| Compound | Symmetry | Theory | Result |
|---|---|---|---|
| GaGeO3 | P-31m, #162 | the study of doping limits (r2SCAN, against HSE06's band edges) | n-type Fermi-level limit below E_C 0.68 eV; VBM-referenced Fermi energy at the hole-doping limit 2.25 eV |
| AgInMg2S4 | Cm, #8 | the study of doping limits (r2SCAN+rVV10, against HSE06's band edges) | n-type Fermi-level limit below E_C 0.47 eV; VBM-referenced Fermi energy at the hole-doping limit 0.40 eV |
| BaCu2S2 | Pnma, #62 | the study of doping limits (r2SCAN, against HSE06's band edges) | n-type Fermi-level limit below E_C 1.59 eV; VBM-referenced Fermi energy at the hole-doping limit -0.56 eV; larger of the doping-limit offsets E_C − E_lim(n) and E_lim(p) − E_V 1.59 eV |
| CdCu2S8Sn3 | P4_332, #212 | the study of doping limits (r2SCAN+rVV10, against HSE06's band edges) | n-type Fermi-level limit below E_C -0.03 eV |
| wurtzite-kesterite Ag2S4SiZn | - | the study of doping limits (r2SCAN+rVV10, against HSE06's band edges) | n-type Fermi-level limit below E_C 1.24 eV; VBM-referenced Fermi energy at the hole-doping limit 0.33 eV; min(n-type doping limit below CBM, p-type doping limit above VBM) 0.33 eV |
| Mg3N4W | Pmn2_1, #31 | the study of doping limits (r2SCAN, against HSE06's band edges) | n-type Fermi-level limit below E_C 0.14 eV; VBM-referenced Fermi energy at the hole-doping limit 0.74 eV; min(n-type doping limit below CBM, p-type doping limit above VBM) 0.14 eV |
| Ag9GaSe6 | P213 | the study of doping limits (r2SCAN+rVV10, against HSE06's band edges) | n-type Fermi-level limit below E_C -0.34 eV; VBM-referenced Fermi energy at the hole-doping limit 0.22 eV |
| Ca2Cl5Cs3I2 | I4/mmm, #139 | the study of doping limits (r2SCAN, against HSE06's band edges) | n-type Fermi-level limit below E_C 0.24 eV; VBM-referenced Fermi energy at the hole-doping limit 0.37 eV |